| Compound | Case | Method | Remark | log10 of the site-normalised net rate (s⁻¹) at 150 °C, parallel reactions not considered | log10 of the site-normalised net rate (s⁻¹) at 250 °C, parallel reactions not considered | log10 of the site-normalised net rate (s⁻¹) at 350 °C, parallel reactions not considered |
|---|---|---|---|---|---|---|
| a-Si$_{3}$N$_{4}$ with 4.3 NH$_{2}$/nm² and 4.3 NH/nm² | reaction Ru(tmm)(CO)3 → Ru(tmm)(CO)2* + CO (Ru(tmm)(CO)3 = tricarbonyl(trimethylenemethane)ruthenium) at a full inhibitor layer of 2,2,6,6-tetramethyl-3,5-heptanedione (enol) (bound by Hthd + NH2* → C11H19O2* + NH3; 1.7 per nm²), 1.16 nm² cell, gas at 10 Pa | transition-state theory on ωB97M-V//r2SCAN+rVV10 | not checked against measurements; from a constrained structure, not a true saddle; its edge-sharing tetrahedra may be unusually reactive; one patch of a glass that a learned potential made; the final products' energy is unknown; the slab has a lower form; with estimated vibrations | -51.5 | -41.7 | -35.0 |